Calculated properties

Formula	Space group	Method	Result
InAlSeS2	Cmc2_1, No. 36	DFT (r2SCAN)	volume 24.2 Å^3/atom
Ca2Al2S5	P-3m1	r2SCAN+rVV10	K0 44 GPa
Zn3MnS4	I-42m, No. 121	hybrid DFT (HSE06)	calculated minimum direct band gap 3.32 eV
Ca2Cu3AlGe4	C222, No. 21	phonons alone in r2SCAN, at 300 K	r2SCAN electron mean free path at room temperature 16.5 nm
Sr7In3N2	Cmmm, No. 65	DFT (PBEsol)	magnetic moment 0.00 μB per atom
Sc2AgSi2	P4/mbm	r2SCAN+rVV10	ΔEf -0.68 eV per atom
YTi2N3	P-3m1, No. 164	phonons alone in r2SCAN, at 300 K	electron mean free path λ at room temperature (r2SCAN, with any SOC correction) 4.3 nm; ρph(300 K) from r2SCAN with any SOC correction 33.33 μΩ·cm
LiNdTi2O6	Pmc21	r2SCAN+rVV10	ΔEf -3.38 eV per atom